formula	theory	remark	result	measured
Al0.1875Ga0.8125N/Al0.3125Ga0.6875N on Al0.1875Ga0.8125N(10−10)	HSE06 + spin-orbit coupling	this method failed a lab check: barrier for holes	hole barrier from the first layer into the second 0.0783 eV	-
AlN/Al0.25Ga0.75N on AlN(0001)	HSE06 + spin-orbit coupling	this method failed a lab check: barrier for holes	hole barrier from the first layer into the second -0.637 eV	-
K0.5Na0.5TaO3/Ba0.5Pb0.5TiO3 heterojunction on Ba0.5Pb0.5TiO3(001)	a dielectric-dependent hybrid + spin-orbit coupling	-	hole barrier from the first layer into the second -1.04 eV; calculated first layer's gap 3.91 eV; calculated second layer's gap 2.55 eV	-
GaSb/Cd0.625Mg0.375S0.125Se0.875 on InAs(110)	HSE06 + spin-orbit coupling	-	hole barrier from the first layer into the second 1.84 eV; calculated first layer's gap 0.619 eV; calculated second layer's gap 2.05 eV	-
InAlN (In fraction 0.1875)/AlGaN (Al fraction 0.125) heterojunction on ZnO(0001)	HSE06 + spin-orbit coupling	this method failed a lab check: barrier for holes	hole barrier from the first layer into the second -0.184 eV	-
Al0.1875Ga0.8125N/In0.25Al0.3125Ga0.4375N on Al0.1875Ga0.8125N(0001)	HSE06 + spin-orbit coupling	this method failed a lab check: barrier for holes	hole barrier from the first layer into the second -0.145 eV	-
β-(Al0.625Ga0.375)2O3/β-(Al0.25Ga0.75)2O3 heterojunction on β-(Al0.25Ga0.75)2O3(−201)	a dielectric-dependent hybrid + spin-orbit coupling	this method failed a lab check: barrier for holes	hole barrier from the first layer into the second -0.243 eV	-
Hg0.25Cd0.6875Mg0.0625Te/indium antimonide heterojunction on MgTe(110)	HSE06 + spin-orbit coupling	-	hole barrier from the first layer into the second -0.572 eV; calculated first layer's gap 0.884 eV; calculated second layer's gap 0.115 eV	-
GaAsP (P fraction 0.125)/In0.125Al0.75Ga0.125P0.8125Sb0.1875 heterojunction on GaAs0.875P0.125(001)	HSE06 + spin-orbit coupling	-	hole barrier from the first layer into the second 0.362 eV; calculated first layer's gap 1.47 eV; calculated second layer's gap 1.70 eV	-
calcium hafnate/Y0.5Bi0.5ScO3 heterojunction on Y0.5Bi0.5ScO3(001)	a dielectric-dependent hybrid + spin-orbit coupling	-	hole barrier from the first layer into the second -1.37 eV; calculated first layer's gap 6.70 eV; calculated second layer's gap 4.20 eV	-
K0.5Ag0.5NbO3/Ba0.5Pb0.5HfO3 on PrScO3(001)	a dielectric-dependent hybrid + spin-orbit coupling	-	hole barrier from the first layer into the second -0.221 eV; calculated first layer's gap 2.70 eV; calculated second layer's gap 3.96 eV	-
aluminum nitride/AlGaN (Al fraction 0.8125) heterojunction on Al0.1875Ga0.8125N(0001)	HSE06 + spin-orbit coupling	this method failed a lab check: barrier for holes	hole barrier from the first layer into the second -0.0584 eV	-
AlN/GaN on AlN(0001)	HSE06 + spin-orbit coupling	this method failed a lab check: barrier for holes	hole barrier from the first layer into the second -0.896 eV	the interface of AlN with GaN (wurtzite): valence band offset = 0.6 eV (GaN's edge is the higher, film, GaN grown on AlN, c-plane sapphire substrate, XPS)
In0.25Ga0.75As0.1875Sb0.8125/In0.375Al0.25Ga0.375As0.25Sb0.75 heterojunction on GaSb(001)	HSE06 + spin-orbit coupling	-	hole barrier from the first layer into the second 0.118 eV; calculated first layer's gap 0.335 eV	-
KTaO3/Ca0.5Pb0.5SnO3 on SrSn0.25Ti0.75O3(001)	a dielectric-dependent hybrid + spin-orbit coupling	-	hole barrier from the first layer into the second -0.993 eV; calculated first layer's gap 3.82 eV; calculated second layer's gap 3.47 eV	-
AlGaN (Al fraction 0.3125)/In0.0625Al0.4375Ga0.5N heterojunction on GaN(0001)	HSE06 + spin-orbit coupling	this method failed a lab check: barrier for holes	hole barrier from the first layer into the second 0.0534 eV	-
GaN/Al0.375Ga0.625N on Al0.375Ga0.625N(0001)	HSE06 + spin-orbit coupling	this method failed a lab check: barrier for holes	hole barrier from the first layer into the second 0.328 eV	-
Ba0.5Pb0.5Hf0.75Ti0.25O3/LaScO3 on KNbO3(001)	a dielectric-dependent hybrid + spin-orbit coupling	-	hole barrier from the first layer into the second 0.735 eV; calculated first layer's gap 3.67 eV; calculated second layer's gap 6.20 eV	-
AlGaAs (Al fraction 0.0625)/germanium heterojunction on AlAs(110)	HSE06 + spin-orbit coupling	-	hole barrier from the first layer into the second -0.628 eV; calculated first layer's gap 1.34 eV; calculated second layer's gap 0.670 eV	-
K0.5Ag0.5Ta0.5Nb0.5O3/SrHf0.75Ti0.25O3 on K0.5Ag0.5Ta0.5Nb0.5O3(001)	a dielectric-dependent hybrid + spin-orbit coupling	-	hole barrier from the first layer into the second 0.351 eV; calculated first layer's gap 3.11 eV; calculated second layer's gap 4.96 eV	-
potassium tantalate/LaAl0.75In0.25O3 heterojunction on LaAl0.75In0.25O3(001)	a dielectric-dependent hybrid + spin-orbit coupling	-	hole barrier from the first layer into the second -0.111 eV; calculated first layer's gap 3.87 eV; calculated second layer's gap 6.29 eV	-
In0.625Ga0.375P0.625Sb0.375/Cd0.8125Mg0.1875S0.875Te0.125 heterojunction on AlAs0.5625Sb0.4375(110)	HSE06 + spin-orbit coupling	-	hole barrier from the first layer into the second 1.27 eV; calculated first layer's gap 0.895 eV; calculated second layer's gap 1.94 eV	-
GeSn (Sn fraction 0.125)/SiGe (Ge fraction 0.375) heterojunction on Ge0.96875Sn0.03125(001)	HSE06 + spin-orbit coupling	-	hole barrier from the first layer into the second 0.526 eV; calculated second layer's gap 0.517 eV	-
germanium/Zn0.4375Cd0.1875Mg0.375S heterojunction on Ge(110)	HSE06 + spin-orbit coupling	-	hole barrier from the first layer into the second 2.53 eV; calculated first layer's gap 0.716 eV; calculated second layer's gap 3.22 eV	-
In0.75Al0.25As0.3125P0.125Sb0.5625/Hg0.3125Cd0.4375Mg0.25Te heterojunction on MgSe0.1875Te0.8125(110)	HSE06 + spin-orbit coupling	-	hole barrier from the first layer into the second 0.318 eV; calculated first layer's gap 0.211 eV; calculated second layer's gap 1.02 eV	-
PbSnO3/Sr0.5Ca0.5SnO3 on PbSnO3(001)	a dielectric-dependent hybrid + spin-orbit coupling	-	hole barrier from the first layer into the second 1.28 eV; calculated first layer's gap 3.00 eV; calculated second layer's gap 4.33 eV	-
germanium/Si0.59375Ge0.28125Sn0.125 heterojunction on Ge(001)	HSE06 + spin-orbit coupling	-	hole barrier from the first layer into the second 0.295 eV; calculated first layer's gap 0.716 eV; calculated second layer's gap 0.761 eV	-
gallium arsenide/ZnSeTe (Te fraction 0.25) heterojunction on GaAs(110)	HSE06 + spin-orbit coupling	-	hole barrier from the first layer into the second 0.480 eV; calculated first layer's gap 1.30 eV; calculated second layer's gap 1.95 eV	-
germanium/AlAsP (P fraction 0.375) heterojunction on Ge(110)	HSE06 + spin-orbit coupling	-	hole barrier from the first layer into the second 1.38 eV; calculated first layer's gap 0.716 eV; calculated second layer's gap 1.99 eV	-
β-Ga2O3/β-AlIn0.25Ga0.75O3 heterojunction on β-Ga2O3(001)	a dielectric-dependent hybrid + spin-orbit coupling	this method failed a lab check: barrier for holes	hole barrier from the first layer into the second 0.138 eV	-
germanium/GaAsP (P fraction 0.625) heterojunction on GaAs(110)	HSE06 + spin-orbit coupling	-	hole barrier from the first layer into the second 0.757 eV; calculated first layer's gap 0.711 eV; calculated second layer's gap 1.69 eV	-
aluminum nitride/AlGaN (Al fraction 0.0625) heterojunction on AlN(0001)	HSE06 + spin-orbit coupling	this method failed a lab check: barrier for holes	hole barrier from the first layer into the second -0.837 eV	-